DFT results

Rb2LiAlF6 (space group P-3m1), Si_Al center, 1-in-6 replacement / SevenNet-0 (machine-learned potential) / substitution energy: 1.9 eV
VCuAl (space group P4/nmm), Ta_V center, 1-in-8 replacement / hybrid DFT (HSE06) / substitution energy: 0.6 eV
W3Mo (space group Fm-3m), Ta substituting for W (next to 8 W), 1 in 24 / DFT (PBEsol) (remark: doubtful) / substitution energy: -0.4 eV
AlB2-type ZrB2 (space group P6/mmm), Fe_Zr center, 1-in-8 replacement / DFT (r2SCAN) / substitution energy: 4.0 eV
Sr2Cu4AlGe3 (space group C222), Li substituting for Cu (site 3 of 3), 1 in 12 / PET-OMat-S (machine-learned potential) / substitution energy: 0.3 eV
CsNa2Bi (space group P-3m1), Te_Bi center, 1-in-8 replacement / PET-OMat-S (machine-learned potential) / substitution energy: -1.6 eV
MgAuZn2 (space group I4/mmm), Cd substituting for Zn, 1 in 16 / hybrid DFT (HSE06) / substitution energy: 0.2 eV
MgCd2HgTe4 (space group I-42m), Al_Hg center, 1-in-4 replacement / DFT (PBEsol) (remark: doubtful) / substitution energy: 0.2 eV
rhombohedral graphite (C) (space group R-3m), Ge substituting for C, 1 in 64 / DFT (LDA) (remark: doubtful: it includes the strain energy of another functional's geometry) / substitution energy: 5.6 eV
cubic MgZrF6, Lu_Zr center, 1-in-4 replacement / DFT (r2SCAN) / substitution energy: 4.3 eV
Nb2Fe3Co (space group R-3m), Pd_Co center, 1-in-4 replacement / SevenNet-0 (machine-learned potential) / substitution energy: 0.2 eV
La2Ir4AlSn3 (space group P-4m2), Cd_Al center, 1-in-4 replacement / DFT (PBEsol) / substitution energy: 1.2 eV
IrSF, Pb_Ir center in a sheet, 1-in-12 replacement / DFT (r2SCAN) / substitution energy: -0.2 eV
YPt4Ga2Al (space group R-3m), Pd_Pt center (4-fold site), 1-in-16 replacement / DFT (r2SCAN) / substitution energy: 0.6 eV
Cu2HgSiSe2Te2 (space group Fmm2), In_Hg center, 1-in-4 replacement / DFT (PBEsol) / substitution energy: 0.1 eV
PdCu6Zn (space group P-6m2), Cd_Pd center, 1-in-6 replacement / DFT (r2SCAN) / substitution energy: 0.7 eV
CoAsS (space group Pmn2_1), O_S center, 1-in-8 replacement / DFT (LDA) (remark: doubtful: it includes the strain energy of another functional's geometry) / substitution energy: 0.1 eV
VAgGa (space group P4/nmm), Cr_V center, 1-in-8 replacement / DFT (PBEsol) / substitution energy: 0.2 eV
LaYAgZn (space group P4mm), Sr_Y center, 1-in-8 replacement / hybrid DFT (HSE06) / substitution energy: 0.6 eV
RbGeFBr2 (space group P21/m), Bi substituting for Ge, 1 in 6 / r2SCAN+D3(BJ)-ATM (remark: doubtful: it includes the strain energy of another functional's geometry) / substitution energy: 1.2 eV
Au7In3 (space group P-3c1), Pd substituting for Au (next to 7 Au and 3 In), 1 in 42 / DFT (LDA) (remark: doubtful: it includes the strain energy of another functional's geometry) / substitution energy: -0.4 eV
CdF2 (space group P4_2/mnm), Ga_Cd center, 1-in-8 replacement / vdW-DF2 (remark: doubtful: it includes the strain energy of another functional's geometry) / substitution energy: 0.4 eV
Pb3S2Te (space group P-1), Sb_Te center, 1-in-4 replacement / hybrid DFT (HSE06) (remark: doubtful: it includes the strain energy of another functional's geometry) / substitution energy: 1.7 eV
Be2Si2P3As (space group C2), Sn_Si center, 1-in-16 replacement / TM (remark: doubtful: it includes the strain energy of another functional's geometry) / substitution energy: 0.7 eV
Hf5Co2Pt (space group Fmmm), Au substituting for Pt, 1 in 4 / BEEF-vdW (remark: doubtful: it includes the strain energy of another functional's geometry) / substitution energy: 1.4 eV
CdI2-type SiS2 (space group P-3m1), Nb substituting for Si, 1 in 9 / PET-OMat-S+D3(BJ) (machine-learned potential) / substitution energy: 0.2 eV
NbTi2SiC4 (space group P3m1), B_C center (next to 3 Si and 1 Ti), 1-in-16 replacement / MACE-MPA-0 (machine-learned potential) / substitution energy: 1.3 eV
wurtz-stannite Cu2HgSiS4, Ga_Hg center, 1-in-4 replacement / MACE-MPA-0 (machine-learned potential) / substitution energy: -0.6 eV
B3 AlP, vanadium-for-Al substitution, 1-in-27 replacement / PET-OMat-S (machine-learned potential) / substitution energy: 1.7 eV
MgFeBi2O6 (space group R3), Ca_Mg center, 1-in-4 replacement / DFT (PBEsol) / substitution energy: 0.7 eV
ScTl2BiS4 (space group P2/m), Pb substituting for Bi, 1 in 4 / DFT (LDA) (remark: doubtful: it includes the strain energy of another functional's geometry) / substitution energy: 0.2 eV
HfZrSbAs (space group P6_3mc), Ta_Zr center, 1-in-8 replacement / r2SCAN+SOC (remark: doubtful: it includes the strain energy of another functional's geometry) / substitution energy: 2.2 eV